Calculated properties

compound  system  theory  transition-state Bader charge of the reacting Si atom [e]  transition-state Bader charge of the reacting C atom [e]  transition-state Bader charge of the reacting Br atom [e]  transition-state Bader charge of the reacting H atom [e]
trimethylsilylated α-cristobalite SiO₂(101) with 2.4 OSiMe3 and 2.4 OH per nm²  etch step (*O)Si(CH3)3 + HBr(g) → (*O)SiBr(CH3)2 + CH4(g) (HBr replacing CH3), 1.63 nm^2 surface supercell  r²SCAN+rVV10  2.96  -0.43  -0.69  0.10